r2SCAN+rVV10 predicts that NbSeSI2 (P-1) has a conduction-band effective mass of 1.18 m₀.
hybrid DFT (HSE06) gives Ga2PAs (P21/m) a conduction-band effective mass of 0.22 m₀.
r2SCAN+rVV10 predicts that a sheet of Hf3Zr2S2Se8 (Cm) (2 layers) (remark: doubtful) has a conduction-band effective mass of 0.40 m₀.
rVV10 predicts that SnTeS4 (Pmn21) has a conduction-band effective mass of 0.20 m₀.
DFT (r2SCAN) gives Ca<sub>2</sub>MoO<sub>5</sub> (No. 5) (remark: doubtful) a conduction-band effective mass of 3.39 m₀.
r2SCAN+D3(BJ) gives a sheet of MgI2 (R-3m) (2 layers) a conduction-band effective mass of 0.40 m₀.
optB88-vdW predicts that Ba<sub>3</sub>SrCa<sub>2</sub>O<sub>6</sub> (No. 189) has a conduction-band effective mass of 0.62 m₀.
r2SCAN+D3(BJ) predicts that a 2D sheet of HgPF<sub>6</sub>Br (No. 1) (2L) has a conduction-band effective mass of 0.48 m₀.
DFT (r2SCAN) gives ordered K<sub>2.5</sub>Rb<sub>1.5</sub>ThSe<sub>4</sub> (No. 1) a conduction-band effective mass of 0.54 m₀.
hybrid DFT (HSE06) predicts that MgBePbGeP4 (I-4) has a conduction-band effective mass of 0.35 m₀.
DFT-PBEsol gives Ag<sub>3</sub>AsO<sub>3</sub> (No. 161) a conduction-band effective mass of 1.15 m₀.
DFT-PBEsol predicts that hexagonal lanthanum(III) oxide (No. 164) (remark: doubtful) has a conduction-band effective mass of 1.35 m₀.